DFT results

We ran DFT-HSE06 on C3Mg2N6Zn (space group C2/m, #12) (P = 16 GPa) and found that its theoretical E_g is 4.56 eV.

We ran MVS on AsInSeZn (space group R3m, #160) and found that its theoretical E_g is 1.52 eV.

We ran PBEsol+D3(BJ) on ordered ZnS0.5Se0.5 (space group I4_1/amd, #141) (P = 2 GPa) and found that its theoretical E_g is 0.00 eV.

When AgCNSe (space group Pnnm, #58) is calculated with DFT-HSE06, the theoretical E_g is 3.01 eV.

When AlO3Sc (space group R-3, #148) is calculated with DFT-HSE06, the theoretical E_g is 6.37 eV.

We ran HSEsol on rutile O2Sn (space group P4_2/mnm, #136) and found that its theoretical E_g is 3.07 eV. When it is measured, the band gap is 3.5 eV (n-type electrode).

We ran PBEsol+DMFT on Rh2Ni3 (space group Immm) (-1.5% biaxial strain in the (100) plane) and found that its theoretical E_g is 0.00 eV.

We ran DFT-HSE06 on GeNb2Sb2Si (space group P-4m2, #115) and found that its theoretical E_g is 0.00 eV.

When Cd2In2S8Zn3 (space group F222, #22) is calculated with BEEF-vdW, the theoretical E_g is 1.31 eV.

We ran SOGGA on Al3Ni2Ru (space group P4/mmm, #123) and found that its theoretical E_g is 0.00 eV.

We ran HISS on Ga2In2N3Sb (space group Pm, #6) and found that its theoretical E_g is 0.00 eV.

We ran MS0 on Cs4CuKO2Te (space group P4/mmm, #123) and found that its theoretical E_g is 1.28 eV.